Computed values

V_O–NH complex near the o-HfO<sub>2</sub>(100)/a-SiO<sub>2</sub> interface, 0.7 Å beyond interface 1, inside orthorhombic HfO<sub>2</sub> by r2SCAN (remark: one site in one model; this method missed its lab check) => r(N-H) at charge 0 1.018 angstrom, harmonic N-H bond-stretching frequency, q = 0 3442 1/cm, anharmonic N-H stretch vibration wavenumber, q = 0 3285 1/cm, harmonic N-D stretching-mode wavenumber in the 0 charge state 2515 1/cm, anharmonic N-D stretch wavenumber at charge state 0 2431 1/cm
S on N's site with added H near the interface of Al2O3 on GaN(0001), 4.1 Å into the GaN from interface 1, the Ga face, (0001), of GaN against Al2O3 by r2SCAN (remark: one site in one model; its depth differs with its charge; this method missed its lab check) => r(N-H) at charge +2 1.012 angstrom, harmonic N-H bond-stretching frequency, q = +2 3540 1/cm, anharmonic N-H stretch vibration wavenumber, q = +2 3393 1/cm, harmonic N-D stretching-mode wavenumber in the +2 charge state 2586 1/cm, anharmonic N-D stretch wavenumber at charge state +2 2507 1/cm